Simulation summary

r²SCAN gives LiNiPd2 [P4mm] (remark: the magnetic order is undecided) a largest atomic magnetic moment of 0.93 μB, a magnetic polarization J of 0.22 T, an absolute value of the spin polarization at E_F of 31 % and an energy of the lowest non-ferromagnetic order relative to the ferromagnetic state of 0.0 meV per magnetic atom. GGA-PBE gives Gd [P6/mmm] a largest atomic magnetic moment of 7.30 μB, a magnetic polarization J of 0.00 T, an absolute value of the spin polarization at E_F of 0.0 % and an energy of the lowest non-ferromagnetic order relative to the ferromagnetic state of -13 meV per magnetic atom. When Gd (hcp, P63/mmc) is measured, the saturation magnetisation is 2.589 T. When Gd (phase not stated) is measured, the ordered moment is 7 μB (for Gd, 4.2 K, neutron diffraction). r2SCAN+U gives LiMgCrF₆ [P4₂nm] (remark: the magnetic order is undecided) a largest atomic magnetic moment of 2.42 μB, a magnetic polarization J of 0.37 T and an energy of the lowest non-ferromagnetic order relative to the ferromagnetic state of 0.0 meV per magnetic atom. r2SCAN+U predicts that Fe2OCl4 [Amm2] has a largest atomic magnetic moment of 3.52 μB, a magnetic polarization J of 0.00 T and an energy of the lowest non-ferromagnetic order relative to the ferromagnetic state of -218 meV per magnetic atom. r²SCAN gives Hf₃Co₈Ni₁₂B₆ [Fm3̄m] (remark: the magnetic order is undecided) a largest atomic magnetic moment of 0.97 μB, a magnetic polarization J of 0.31 T and an absolute value of the spin polarization at E_F of 22 %. r2SCAN+rVV10 gives K₂NaGdCl₆ [I4/m] (remark: the magnetic order is undecided) a largest atomic magnetic moment of 6.94 μB, a magnetic polarization J of 0.29 T and an energy of the lowest non-ferromagnetic order relative to the ferromagnetic state of 0.0 meV per magnetic atom. GGA-PBE predicts that EuTe [P6₃/mmc] has a largest atomic magnetic moment of 6.86 μB, a magnetic polarization J of 1.15 T, an absolute value of the spin polarization at E_F of 100 % and an energy of the lowest non-ferromagnetic order relative to the ferromagnetic state of 12 meV per magnetic atom. As measured, EuTe (NaCl type, Fm-3m) has an ordered moment of 6.94 μB (for Eu, extrapolated to 0 K). r²SCAN predicts that Rb₂O₃(ClO₄) [Imm2] (remark: the magnetic order is undecided) has a largest atomic magnetic moment of 0.31 μB, a magnetic polarization J of 0.07 T and an energy of the lowest non-ferromagnetic order relative to the ferromagnetic state of 0.0 meV per magnetic atom. r²SCAN gives CdI2-type VI₂ [P3̄m1] a largest atomic magnetic moment of 2.65 μB, a magnetic polarization J of 0.00 T and an energy of the lowest non-ferromagnetic order relative to the ferromagnetic state of -2 meV per magnetic atom. r²SCAN gives Ce₂CoGe₆ [Amm2] (remark: the magnetic order is undecided) a largest atomic magnetic moment of 0.86 μB, a magnetic polarization J of 0.01 T and an absolute value of the spin polarization at E_F of 38 %. r²SCAN predicts that Ti₇Mo₂Al₃ [I4/mmm] has a largest atomic magnetic moment of 1.39 μB, a magnetic polarization J of 0.20 T, an absolute value of the spin polarization at E_F of 9 % and an energy of the lowest non-ferromagnetic order relative to the ferromagnetic state of 2 meV per magnetic atom. r2SCAN+U gives Zn₃NiO₄ [Pm3̄m] a largest atomic magnetic moment of 1.67 μB, a magnetic polarization J of 0.00 T and an energy of the lowest non-ferromagnetic order relative to the ferromagnetic state of -112 meV per magnetic atom.